* InGa<sub>5</sub>TeSe<sub>3</sub>S<sub>2</sub> [Cm]: r²SCAN+D3(BJ) mean atomic volume 25.5 Å^3/atom